Computed values

## cubic Cd3Pr (Fm-3m)
r²SCAN results
remark: 4f moments left out
magnetic moment: 0.0 μB/atom

## monoclinic Ni2FeRe (C2/m)
r²SCAN results
remark: the magnetic order is undecided
magnetic moment: 1.0 μB/atom

## Sc2Mn5 (I4/mmm)
r²SCAN results
density: 5.01 g/cm³
energy above competing phases: 115 meV/atom
cohesive energy: 3.46 eV/atom
states at Fermi level: 0.84 per eV per atom

## orthorhombic ZrRhSbSe5 (Pnma)
r2SCAN+rVV10 results
formation energy: -0.8 eV/atom

## monoclinic Pt2VSb3 (Pm)
r2SCAN+rVV10 results
magnetic moment: 0.0 μB/atom

## monoclinic NiSbAs (Cc)
r²SCAN results
shear modulus: 43 GPa
Young's modulus: 107 GPa

## cubic Ga3Ni5Sc8 (Pm-3m), (321) surface, spin polarisation off
PBEsol results
surface energy: 1.5 J/m2

## cubic CoMo8W7 (Pm-3m)
r²SCAN results
bulk modulus: 284 GPa

## orthorhombic Pd4Ni2Sc (Cmmm), (010) surface
PBEsol results
surface energy: 2.0 J/m2

## Ag2Fe2ZrO5 (P1)
r2SCAN+U results
density: 6.69 g/cm³
energy above competing phases: 98 meV/atom
states at Fermi level: 0.07 per eV per atom

## rhombohedral WTaFeMnSr2Ba2O12 (R3), (10-17) surface
r²SCAN results
surface energy: 1.1 J/m2

## monoclinic SnGe2O5 (P2_1/c)
r2SCAN+rVV10 results
density: 6.03 g/cm³
energy above competing phases: 59 meV/atom
cohesive energy: 4.97 eV/atom

## Tl6Se2S (R-3), (0001) surface
r2SCAN+rVV10 results
ionization potential: 4.2 eV

## tetragonal NbIn3S6 (I-4m2)
r2SCAN+rVV10 results
remark: the magnetic order is undecided
magnetic moment: 0.1 μB/atom

## triclinic VCoO3 (P-1)
r2SCAN+U results
magnetic moment: 0.0 μB/atom

## chalcopyrite CdGeAs2 (I-42d)
r2SCAN+rVV10 results
density: 5.58 g/cm³
energy above competing phases: -15 meV/atom
cohesive energy: 3.01 eV/atom
expt.: density 5.6 g/cm³ (chalcopyrite, 298 K, crystalline)